First-principles data

AgGa2AsSe2 (No. 119), (100) face, 6.0 Å slab
functional: r2SCAN+D4
computed Eg: 0.00 eV

SnP2O6F2 (No. 147), ultrathin sheet, 1 monolayer
functional: rev-vdW-DF2
computed Eg: 4.50 eV

Sc4Ag2ZnGa (R-3m), (11-20) surface, 11.8 Å film
functional: HISS
computed Eg: 0.00 eV

K2NiF6 (Fm-3m), (110) surface, 11.4 Å film
functional: HSE06
computed Eg: 4.47 eV

ordered Si0.5Ge0.5SbSe3 (No. 146)
functional: r2SCAN+D3(BJ)
computed Eg: 0.58 eV

Pb3SnS4 (No. 11), (010) face, 10.3 Å slab
functional: SCAN+rVV10
computed Eg: 1.07 eV

RbC (Pnma), (010) surface, 7.0 Å film
functional: r2SCAN
computed Eg: 2.57 eV

Zr4AuGaN2 (No. 187)
functional: PBEsol
computed Eg: 0.00 eV

ordered Ga0.6Al0.4As (No. 119)
functional: LDA
computed Eg: 0.91 eV
experimental value: Ga0.6Al0.4As (alloy, F-43m): band gap = 1.92 eV (film, 296 K, band-edge photoluminescence peak energy, composition by AES)

AuCuSn2 (No. 164), (10-10) face, 3.7 Å slab
functional: HSEsol
computed Eg: 0.00 eV

HfSnS4 (No. 15), ultrathin sheet, 1 monolayer
functional: HSE06+D3
computed Eg: 1.97 eV

Mg2Pd2Ga3, slab model of the (001) surface, approximately 12 Å thick, indexed in the unit cell of the ordered structure
functional: HSE12s
computed Eg: 0.00 eV

TaRh2Al (P4/mmm), (110) surface, 4.1 Å film
functional: HSE06
computed Eg: 0.00 eV

Zr4IrGa (No. 97), (100) face, 6.6 Å slab
functional: HSE06
computed Eg: 0.00 eV

CdHg2Te3 (I-4m2)
functional: HLE17
computed Eg: 0.17 eV

Rh2Ni3, slab model of the (001) surface, approx. thickness: 13 Å, orientation: {110} (parent cubic basis)
functional: vdW-DF-cx
computed Eg: 0.00 eV